First-principles data

CaCuP (P63/mmc, hexagonal) was studied in HSE06, where its formation energy equals -1.0 eV per atom. Within MACE-MPA-0 (machine-learned potential), KCd2InTe4 (I-42m) is found to have a formation energy of -0.5 eV per atom. Nb3Mo2Pd (P4/mmm, tetragonal) was studied in r2SCAN-L (remark: doubtful: it includes the strain energy of another functional's geometry), where its formation energy equals -0.1 eV per atom. Ba2Au (R-3m) was studied in PBEsol (remark: doubtful: two programs disagree under PBEsol), where its formation energy equals -0.5 eV per atom. Within r2SCAN+D3(BJ), Hf2ZrSe5Te (Cm, monoclinic) is found to have a formation energy of -1.5 eV per atom. BaAl2TiO6 (R-3) was studied in r²SCAN, where its formation energy equals -3.3 eV per atom. Within HSE06, AuCdAlTe3 (Cm) is found to have a formation energy of -0.5 eV per atom. BaZnSi3 (I4mm) was studied in MACE-MPA-0 (machine-learned potential), where its formation energy equals -0.2 eV per atom.